Within r²SCAN+U+rVV10, AgVBr₄ (C2/c) is found to have an effective density of states for holes at T = 300 K of 8.1e+19 cm^-3, an E(VB) − E(VB−1) in the spin channel of the valence-band maximum of 0.00 eV and a separation of the valence-band edges of the two spin channels of 0.06 eV.
Within DFT-r2SCAN, LaPd₂GeP (I4mm) is found to have a λ at the reflectance dip of 690 nm and a dip reflectance of 42 %.
Within DFT-r2SCAN, Cs3Au3Tl (C2/m) is found to have a Drude plasma frequency of 1.39 eV, an rms Fermi velocity ⟨v_F²⟩^(1/2) of 3.12 ×10⁵ m/s, an electrical resistivity times electron MFP of 88.2 ×10⁻¹⁶ Ω m², an ω_p,min of 0.98 eV, a largest principal value of ω_p of 1.76 eV and a product of resistivity and electron mean free path along the most favourable axis of 57.9 ×10⁻¹⁶ Ω m².
double perovskite Sr₂YBiO₆ was studied in r²SCAN shifted to the HSE06 gap, where its refractive index approximately perpendicular to (001) at a wavelength of 589 nm equals 2.01, its index of refraction along b at a wavelength of 589 nm equals 2.02 and its refractive index at 589 nm for light polarized at 5° to a equals 2.03.
La₂Co₁₅Al₂ (R3̄m) was studied in DFT-r2SCAN, where its average QTAIM atomic volume of La equals 19.2 Å3, its average QTAIM atomic volume of Co equals 13.4 Å3 and its average QTAIM atomic volume of Al equals 7.4 Å3.
Ti₄PTe₅ (C2/m) was studied in DFT-r2SCAN, where its elastic stiffness C44 equals 35.6 GPa, its elastic stiffness C55 equals 32.2 GPa, its elastic stiffness C66 equals 37.8 GPa, its elastic stiffness C15 equals 3.9 GPa, its elastic stiffness C25 equals -6.0 GPa and its elastic stiffness C35 equals -9.0 GPa.
Within DFT-HSE06, BaHo₂CoO₅ (Pnma) (remark: 4f levels left out) is found to have a computed smallest direct band-gap energy E_g,dir of 3.87 eV.
Pd₆GeAs₂ (P6̄2m) was studied in DFT-r2SCAN, where its formation energy per atom equals -0.44 eV per atom.
RbNiRhF₆ (P312) was studied in r²SCAN+U, where its Rb 4p PDOS per atom integrated over occupied states equals 6.0, its mean energy of the filled rubidium 4p states measured from the valence band edge equals -8.83 eV, its Ni 3d PDOS per atom integrated over occupied states equals 8.1, its mean energy of the filled nickel 3d states measured from the valence band edge equals -2.85 eV, its Rh 4d PDOS per atom integrated over occupied states equals 7.1 and its mean energy of the filled rhodium 4d states measured from the valence band edge equals -1.71 eV.
UCuSb₂ (P2₁/m) was studied in DFT-r2SCAN, where its U spin moment magnitude (with SOC) equals 2.40 μB and its spin contribution to the total magnetic moment with SOC equals 2.52 μB per formula unit.
Within r²SCAN+rVV10, C₁₀H₁₈CaCl₂N₂O₄ (P2₁/c) is found to have a bulk modulus B_0 of 22 GPa.
Within r²SCAN+rVV10, Tl₂MgCl₃F (Immm) is found to have an electron effective mass of 0.39 m₀.